With r²SCAN+D3(BJ), we obtain for a sheet of Sb2Se2Te (R3m, #160) (1-layer slab) an average nearest-neighbour interatomic distance of 2.902 Å, a thickness t measured between outermost atomic centres of 6.954 Å and a unit cell dimension a of 4.096 Å.

With DFT (PBEsol), we obtain for the (0 1 0) surface plane of CaCdO8S2 (Amm2, #38) (film thickness 3.5 Å) an average nearest-neighbour interatomic distance of 1.627 Å, a vertical distance between the film's topmost and bottommost nuclei of 2.396 Å and a minimum atomic pair distance r_min of 1.472 Å.

Calculations on the (0 1 0) surface plane of As2Ga4InP3 (Cm, #8) (film thickness 5.9 Å) with DFT (PBEsol) yield an average nearest-neighbour interatomic distance of 2.384 Å, a vertical distance between the film's topmost and bottommost nuclei of 4.748 Å and a minimum atomic pair distance r_min of 2.322 Å.

Calculations on the (1 0 0) surface plane of C3Ge2Si5 (C2, #5) (film thickness 11.4 Å) with DFT (PBEsol) yield an average nearest-neighbour interatomic distance of 2.013 Å, a vertical distance between the film's topmost and bottommost nuclei of 11.34 Å and a minimum atomic pair distance r_min of 1.862 Å.

With DFT (PBE), we obtain for the (11-20) surface plane of silver chromium diselenide (AgCrSe2) (R3m, #160) (film thickness 5.6 Å) an average nearest-neighbour interatomic distance of 2.486 Å, a vertical distance between the film's topmost and bottommost nuclei of 4.079 Å and a minimum atomic pair distance r_min of 2.437 Å.

With DFT (PBEsol), we obtain for a (001) film of molybdenum digermanide (MoGe2) (about 8 Å thick, with aluminum in place of the outermost germanium) an average nearest-neighbour interatomic distance of 2.614 Å, a thickness t measured between outermost atomic centres of 6.649 Å and a dNN between a substituted site and the rest of the film of 2.593 Å.

With DFT (PBEsol), we obtain for the (1 1 0) surface plane of AlGaTa2 (Pmmm, #47) (film thickness 9.3 Å) an average nearest-neighbour interatomic distance of 2.755 Å, a vertical distance between the film's topmost and bottommost nuclei of 7.508 Å and a minimum atomic pair distance r_min of 2.691 Å.

With DFT (r2SCAN), we obtain for the (001) surface of Mo (Im-3m) (9.4 Å film) an average nearest-neighbour interatomic distance of 2.639 Å, a vertical distance between the film's topmost and bottommost nuclei of 7.560 Å and a minimum atomic pair distance r_min of 2.614 Å.

Calculations on the (0 0 1) surface plane of AlMg (Fd-3m, #227) (film thickness 8.5 Å) with DFT (PBEsol) yield an average nearest-neighbour interatomic distance of 2.869 Å, a vertical distance between the film's topmost and bottommost nuclei of 6.628 Å and a minimum atomic pair distance r_min of 2.788 Å.

With DFT (PBE), we obtain for the (11-20) surface plane of STeZn2 (R3m, #160) (film thickness 8.2 Å) an average nearest-neighbour interatomic distance of 2.390 Å, a vertical distance between the film's topmost and bottommost nuclei of 7.082 Å and a minimum atomic pair distance r_min of 2.291 Å.

Calculations on the (10-10) surface plane of CNTi2 (P-3m1, #164) (film thickness 10.4 Å) with DFT (PBE) yield an average nearest-neighbour interatomic distance of 2.099 Å, a vertical distance between the film's topmost and bottommost nuclei of 8.956 Å and a minimum atomic pair distance r_min of 2.050 Å.

Calculations on the (11-20) surface plane of wurtzite indium nitride (P6_3mc, #186) (film thickness 5.3 Å) with DFT (PBE) yield an average nearest-neighbour interatomic distance of 2.110 Å, a vertical distance between the film's topmost and bottommost nuclei of 3.663 Å and a minimum atomic pair distance r_min of 2.081 Å.

With DFT (PBE), we obtain for the (11-20) surface plane of AlCSiTa (R3m, #160) (film thickness 9.2 Å) an average nearest-neighbour interatomic distance of 2.172 Å, a vertical distance between the film's topmost and bottommost nuclei of 7.884 Å and a minimum atomic pair distance r_min of 1.989 Å.

With DFT (PBE), we obtain for the (001) surface of PtBiTe (P213) (10.1 Å film) an average nearest-neighbour interatomic distance of 2.729 Å, a vertical distance between the film's topmost and bottommost nuclei of 8.438 Å and a minimum atomic pair distance r_min of 2.688 Å.

Calculations on a sheet of GaInSeTe (R3m, #160) (3-layer-thick film) with r²SCAN+D3(BJ) yield an average nearest-neighbour interatomic distance of 2.633 Å, a thickness t measured between outermost atomic centres of 22.06 Å and an average interlayer spacing of 8.465 Å.

Calculations on the (11-20) surface plane of AgAuI2 (R3m, #160) (film thickness 9.1 Å) with DFT (PBEsol) (remark: doubtful: the cells may differ in a second way, such as a distortion that only some of them made, so their differences needn't come from the stated change) yield an average nearest-neighbour interatomic distance of 2.636 Å, a vertical distance between the film's topmost and bottommost nuclei of 8.424 Å and a minimum atomic pair distance r_min of 2.580 Å.

Calculations on the (0 1 0) surface plane of NbO5Ta (P2_1/m, #11) (film thickness 7.7 Å) with DFT (PBE) yield an average nearest-neighbour interatomic distance of 1.862 Å, a vertical distance between the film's topmost and bottommost nuclei of 6.314 Å and a minimum atomic pair distance r_min of 1.813 Å.

With DFT (PBE), we obtain for the (010) surface of YVSi2 (Pmc21) (16.1 Å film) an average nearest-neighbour interatomic distance of 2.535 Å, a vertical distance between the film's topmost and bottommost nuclei of 15.02 Å and a minimum atomic pair distance r_min of 2.376 Å.

Calculations on the (1 1 0) surface plane of full-Heusler AlRu2Ti (film thickness 12.8 Å) with DFT (PBEsol) yield an average nearest-neighbour interatomic distance of 2.556 Å, a vertical distance between the film's topmost and bottommost nuclei of 10.71 Å and a minimum atomic pair distance r_min of 2.502 Å.

With DFT (PBE), we obtain for the (11-20) surface plane of Cu2InSb (P-6m2, #187) (film thickness 10.5 Å) an average nearest-neighbour interatomic distance of 2.605 Å, a vertical distance between the film's topmost and bottommost nuclei of 8.453 Å and a minimum atomic pair distance r_min of 2.492 Å.

With DFT (PBEsol), we obtain for the (1 0 0) surface plane of Cd2S2SeZn (Imm2, #44) (film thickness 8.1 Å) an average nearest-neighbour interatomic distance of 2.375 Å, a vertical distance between the film's topmost and bottommost nuclei of 6.548 Å and a minimum atomic pair distance r_min of 2.248 Å.

Calculations on the (1 1 0) surface plane of BaO6PbS (F-43m, #216) (film thickness 5.9 Å) with DFT (PBE) (remark: doubtful: the cells may differ in a second way, such as a distortion that only some of them made, so their differences needn't come from the stated change) yield an average nearest-neighbour interatomic distance of 1.844 Å, a vertical distance between the film's topmost and bottommost nuclei of 4.212 Å and a minimum atomic pair distance r_min of 1.624 Å.

With DFT (PBE), we obtain for the (100) surface of TiO2(B) (C2/m) (17.6 Å film) an average nearest-neighbour interatomic distance of 1.857 Å, a vertical distance between the film's topmost and bottommost nuclei of 16.06 Å and a minimum atomic pair distance r_min of 1.735 Å.

With DFT (PBE), we obtain for the (1 0 0) surface plane of rutile magnesium fluoride (P4_2/mnm, #136) (film thickness 9.4 Å) an average nearest-neighbour interatomic distance of 1.969 Å, a vertical distance between the film's topmost and bottommost nuclei of 9.038 Å and a minimum atomic pair distance r_min of 1.918 Å.